Computed values

| compound | space group | case | method | remark | result | experiment |
|---|---|---|---|---|---|---|
| HgLaS2 | #51 | - | DFT (LDA) | - | electronic density of states near the Fermi level (within about 0.2 eV) 0.617 states/eV per atom | - |
| Fe3Co4Ge | P4/mmm | - | DFT-HSE06 | - | electronic density of states near the Fermi level (within about 0.2 eV) 0.131 states/eV per atom; spin polarisation in the vicinity of the Fermi level 99.55 %; G_H 109.6 GPa; polycrystalline Young's modulus (Hill) 274.9 GPa; single-crystal elastic constant C11 355.5 GPa; single-crystal elastic constant C12 72.16 GPa | - |
| CoGeTi | #189 | +2.4% biaxial strain in the (0001) plane | WC | doubtful: the average over energy may be far from the value at the Fermi level itself, and can even change the other way | electronic density of states near the Fermi level (within about 0.2 eV) 0.826 states/eV per atom | - |
| Al5Ir4W | #123 | - | HSEsol | - | electronic density of states near the Fermi level (within about 0.2 eV) 0.239 states/eV per atom | - |
| MoRh2 | #194 | - | N12 | - | electronic density of states near the Fermi level (within about 0.2 eV) 1.063 states/eV per atom | - |
| AuLa2PtZn4 | #38 | - | optB88-vdW | - | electronic density of states near the Fermi level (within about 0.2 eV) 0.630 states/eV per atom | - |
| AlCu3 | #139 | - | DFT-PBEsol | - | electronic density of states near the Fermi level (within about 0.2 eV) 0.311 states/eV per atom; ⟨v_F⟩ 9.631 10⁵ m/s; G_H 50.64 GPa; polycrystalline Young's modulus (Hill) 136.6 GPa; ΔE (vs. Fm-3m phase) -17.91 meV per atom; VRH Poisson's ratio 0.349 | AlCu3 (bcc, Im-3m): Young's modulus = 81.4 GPa (polycrystal, 873 K) |
| AlCaIn5 | #123 | - | rSCAN | - | electronic density of states near the Fermi level (within about 0.2 eV) 0.339 states/eV per atom | - |
| LaCu2HgSi | I4mm | - | optB86b-vdW | - | electronic density of states near the Fermi level (within about 0.2 eV) 0.493 states/eV per atom | - |
| NiSn | #194 | +0.75% uniaxial strain along [0001] | OFR2 | - | electronic density of states near the Fermi level (within about 0.2 eV) 0.520 states/eV per atom; ⟨v_F⟩ 7.000 10⁵ m/s; elastic strain energy 0.363 meV per atom; applied uniaxial stress (σ > 0 for tension) 1.044 GPa | - |
| Pt2Ta | #63 | +3% shear strain between [001] and [100] | DFT-r2SCAN | - | electronic density of states near the Fermi level (within about 0.2 eV) 0.356 states/eV per atom; elastic strain energy 4.367 meV per atom; shearing stress 2.963 GPa | - |
| Hf3N4Nb | #25 | - | DFT-HSE06 | - | electronic density of states near the Fermi level (within about 0.2 eV) 0.455 states/eV per atom | - |
| Hf2N2Sc | #71 | on the lattice of ScTi2N2 | rSCAN | - | electronic density of states near the Fermi level (within about 0.2 eV) 0.498 states/eV per atom | - |
| CoNiCuSn2 | P3m1 | - | AM05 | - | electronic density of states near the Fermi level (within about 0.2 eV) 0.567 states/eV per atom | - |
| SrNiSiN | P4/nmm | - | DFT (LDA) | - | electronic density of states near the Fermi level (within about 0.2 eV) 0.366 states/eV per atom | - |
| ZrPtGe | P63mc | - | DFT-PBEsol | - | electronic density of states near the Fermi level (within about 0.2 eV) 0.264 states/eV per atom; ΔE (vs. F-43m phase) 28.67 meV per atom | - |
| CuNbSn | #194 | - | WC | - | electronic density of states near the Fermi level (within about 0.2 eV) 0.927 states/eV per atom | - |
| CuRhTe4 | #10 | -1.6% uniaxial strain along [100] | HSEsol | - | electronic density of states near the Fermi level (within about 0.2 eV) 0.259 states/eV per atom | - |
| SnTi2 | #194 | at 8 GPa | r²SCAN+SOC | doubtful: the average over energy may be far from the value at the Fermi level itself, and can even change the other way | electronic density of states near the Fermi level (within about 0.2 eV) 0.418 states/eV per atom | - |
| MgSc2Si2 | #127 | - | DFT-PBEsol | doubtful | electronic density of states near the Fermi level (within about 0.2 eV) 0.384 states/eV per atom | - |
| BCaPd3 | #99 | +4.5% shear strain between [001] and [110] | HSE12s | - | electronic density of states near the Fermi level (within about 0.2 eV) 0.371 states/eV per atom; elastic strain energy 0.718 meV per atom; shearing stress 0.415 GPa | - |
| HgSeSn4Te4 | #107 | on the lattice of PbSn4SeTe4 | optB88-vdW | doubtful | electronic density of states near the Fermi level (within about 0.2 eV) 0.364 states/eV per atom | - |
| Ni2Si2Zr | #139 | at 7.5 GPa | LDA (VWN) | - | electronic density of states near the Fermi level (within about 0.2 eV) 0.583 states/eV per atom | - |
| CdPd | #221 | - | AM05 | - | electronic density of states near the Fermi level (within about 0.2 eV) 0.397 states/eV per atom | - |
| CaCdTe2 | #123 | - | r²SCAN+SOC | - | electronic density of states near the Fermi level (within about 0.2 eV) 0.284 states/eV per atom; ⟨v_F⟩ 2.958 10⁵ m/s | - |
| B2HfIr2 | #139 | - | DFT-HSE06 | - | electronic density of states near the Fermi level (within about 0.2 eV) 0.184 states/eV per atom; G_H 169.3 GPa; polycrystalline Young's modulus (Hill) 426.0 GPa; single-crystal elastic constant C11 474.4 GPa; single-crystal elastic constant C12 242.8 GPa; single-crystal elastic constant C13 179.2 GPa | - |
| W3VCN | Imm2 | -1.5% biaxial strain in the (010) plane | r²SCAN-L | - | electronic density of states near the Fermi level (within about 0.2 eV) 0.392 states/eV per atom | - |
| AlGa3N2P2 | #160 | - | DFT-HSE06 | - | electronic density of states near the Fermi level (within about 0.2 eV) 0.033 states/eV per atom | - |
| Ag3BiSe4 | #215 | - | DFT-HSE06 | - | electronic density of states near the Fermi level (within about 0.2 eV) 0.267 states/eV per atom | - |
| Au3RhV4 | #139 | - | WC | - | electronic density of states near the Fermi level (within about 0.2 eV) 0.962 states/eV per atom | - |
| Pd3W | #139 | at 2.5 GPa | DFT-r2SCAN | - | electronic density of states near the Fermi level (within about 0.2 eV) 0.609 states/eV per atom; ⟨v_F⟩ 4.219 10⁵ m/s | - |
| Au4Mn | #87 | - | PBEsol+SOC | - | electronic density of states near the Fermi level (within about 0.2 eV) 0.325 states/eV per atom; largest atomic spin magnetic moment 3.917 μ_B; largest orbital moment magnitude on any atom 0.010 μ_B | ordered moment = 4.15 μB (for Mn, ordered alloy) |